the Sr-Pt-Au compound Sr6PtAu3 (space group P2_1/c) was studied in r2SCAN, where its Sr-4d N(EF) per eV per Sr atom equals 0.50, its Pt-5d N(EF) per eV per Pt atom equals 0.051 and its Au-5d N(EF) per eV per Au atom equals 0.023.

Within r2SCAN, ordered Zn2Ga0.5Al0.5 (space group F-43m) is found to have a Zn-3d N(EF) per eV per Zn atom of 0.013, a Ga-4s N(EF) per eV per Ga atom of 0.13, a Ga-4p N(EF) per eV per Ga atom of 0.33 and an Al-3p N(EF) per eV per Al atom of 0.31.

the Mn-Ni-Rh compound MnNi5Rh2 (space group Pbam) was studied in r2SCAN, where its Mn-3d N(EF) per eV per Mn atom equals 0.45, its Ni-3d N(EF) per eV per Ni atom equals 1.01 and its Rh-4d N(EF) per eV per Rh atom equals 1.03.

Within r2SCAN, Ba2Ir4Sn3Sb (space group P-4m2) is found to have a Ba-5d N(EF) per eV per Ba atom of 0.50, an Ir-5d N(EF) per eV per Ir atom of 0.52, a Sn-5s N(EF) per eV per Sn atom of 0.052, a Sn-5p N(EF) per eV per Sn atom of 0.36, a Sb-5s N(EF) per eV per Sb atom of 0.025 and a Sb-5p N(EF) per eV per Sb atom of 0.56.

Within r2SCAN, the Ca-Ir-Ga compound Ca2IrGa6 (space group C2/m) is found to have a Ca-3d N(EF) per eV per Ca atom of 0.19, an Ir-5d N(EF) per eV per Ir atom of 0.30, a Ga-4s N(EF) per eV per Ga atom of 0.027 and a Ga-4p N(EF) per eV per Ga atom of 0.23.

the Co-In-Sn compound CoInSn3 (space group C2/m) was studied in r2SCAN, where its Co-3d N(EF) per eV per Co atom equals 0.60, its In-5s N(EF) per eV per In atom equals 0.064, its In-5p N(EF) per eV per In atom equals 0.23, its Sn-5s N(EF) per eV per Sn atom equals 0.051 and its Sn-5p N(EF) per eV per Sn atom equals 0.30.

Within r2SCAN+rVV10, the bismuth antimonide BiSb2 (space group P-3m1) is found to have a Bi-6s N(EF) per eV per Bi atom of 0.010, a Bi-6p N(EF) per eV per Bi atom of 0.082, a Sb-5s N(EF) per eV per Sb atom of 0.019 and a Sb-5p N(EF) per eV per Sb atom of 0.064.

the lanthanum cobalt phosphide LaCoP (space group I4_1md) was studied in r2SCAN, where its La-5d N(EF) per eV per La atom equals 0.15, its La-4f N(EF) per eV per La atom equals 0.031, its Co-3d N(EF) per eV per Co atom equals 0.41 and its P-3p N(EF) per eV per P atom equals 0.039.

the neodymium copper phosphide NdCu4P2 (space group Pnnm) was studied in r2SCAN, where its Nd-5d N(EF) per eV per Nd atom equals 0.30, its Cu-3d N(EF) per eV per Cu atom equals 0.073 and its P-3p N(EF) per eV per P atom equals 0.17.

Within r2SCAN, Hf2Fe2Co5 (space group Fmmm) is found to have a Hf-5d N(EF) per eV per Hf atom of 0.55, a Fe-3d N(EF) per eV per Fe atom of 0.45 and a Co-3d N(EF) per eV per Co atom of 0.65.

Within r2SCAN, the palladium silver germanide Pd5AgGe2 (space group Immm) is found to have a Pd-4d N(EF) per eV per Pd atom of 0.25, an Ag-4d N(EF) per eV per Ag atom of 0.041, a Ge-4s N(EF) per eV per Ge atom of 0.11 and a Ge-4p N(EF) per eV per Ge atom of 0.33.

Ba2MgIn3Sn4 (space group P-4m2) was studied in r2SCAN, where its Ba-5d N(EF) per eV per Ba atom equals 0.21, its In-5s N(EF) per eV per In atom equals 0.10, its In-5p N(EF) per eV per In atom equals 0.19, its Sn-5s N(EF) per eV per Sn atom equals 0.052 and its Sn-5p N(EF) per eV per Sn atom equals 0.26.